{"formula": "LiZr3Ga2N", "sg": "Fd-3m", "xc": "r2SCAN", "remark": "the magnetic order is undecided", "maximum on-site magnetic moment [μB]": 0.05, "μ_0M [T]": 0.05, "Fermi-level spin polarization magnitude [%]": 16, "energy gain of the FM state over the most stable alternative spin configuration [meV per magnetic atom]": 1}
{"formula": "monoclinic CaY4N4", "sg": "P2/m", "xc": "r2SCAN", "remark": "the magnetic order is undecided", "maximum on-site magnetic moment [μB]": 0.05, "μ_0M [T]": 0.04, "Fermi-level spin polarization magnitude [%]": 42}
{"formula": "orthorhombic CuPtO2", "sg": "Pmmm", "xc": "r2SCAN", "maximum on-site magnetic moment [μB]": 0.41, "μ_0M [T]": 0.00, "Fermi-level spin polarization magnitude [%]": 0.00, "energy gain of the FM state over the most stable alternative spin configuration [meV per magnetic atom]": -14}
{"formula": "trigonal Ba6PbCo2W3O18", "sg": "P-3m1", "xc": "r2SCAN", "maximum on-site magnetic moment [μB]": 2.61, "μ_0M [T]": 0.00, "energy gain of the FM state over the most stable alternative spin configuration [meV per magnetic atom]": -6}